Simulation summary

We ran DFT-PBEsol on Mo2Ru3Al (Cmmm, No. 65) (at the lattice parameters of Nb2Ru3Al) and found that its density of states within about 0.2 eV of the Fermi energy is 0.924 states/eV per atom, its ħω_p (directional average) is 4.889 eV and its orientation-averaged ρλ product is 8.381 10⁻¹⁶ Ω m².
We ran DFT-r2SCAN on ordered In0.75Al0.25P0.5Sb0.5 (P3m1, No. 156) (at the lattice parameters of Ga3AlP2Sb2) (remark: without LO-TO splitting) and found that its ω_max(Γ) is 476 cm⁻¹.
We ran DFT-HSE06 on Ru5Al2 (R-3m) (on the lattice of Fe5Al2) and found that its theoretical electronic band gap is 0.00 eV.
We ran MACE-MPA-0 (machine-learned potential) on MgScCu (Cmcm, No. 63) and found that its V/N is 18.7 Å³/atom.
We ran DFT-HSE06 on NaIrTe2 (P63/mmc, No. 194) ((0001) biaxial strain, ε = +1.5%) and found that its theoretical electronic band gap is 0.94 eV.
We ran r2SCAN+D4 on In2Bi2Se5 (P-3m1, No. 164) ((0001) biaxial strain, ε = -1.5%) and found that its theoretical electronic band gap is 0.00 eV.
When PdSn4 (Ccce, No. 68) (at the lattice parameters of AuSn4) is calculated with MACE-MPA-0 (machine-learned potential) (remark: without LO-TO splitting), the ω_max(Γ) is 124 cm⁻¹.
We ran DFT-r2SCAN on GaAl4As4Sb (Imm2) and found that its V/N is 24.1 Å³/atom.